Calculated properties

According to hybrid DFT (HSE06), an As–Zr defect pair ($\mathrm{As_{Si}}$–$\mathrm{Zr_{Si}}$) in low quartz (silica) (charge 0, spin 1/2, about C1 symmetry, nucleus: As with 4 O at 1.72 to 1.86 Å, part of the defect and with the most spin) (remark: this charge is never the stable one) has a quadrupole coupling eQVzz/h of ⁷⁵As of -108 MHz, a field-gradient asymmetry η of 0.25, a net spin on the atom (in its Voronoi cell) of 0.435 electrons, a net s spin on the atom (in its PAW sphere) of 0.165 electrons, a net p spin on the atom (in its PAW sphere) of 0.116 electrons and a net d spin on the atom (in its PAW sphere) of 0.017 electrons.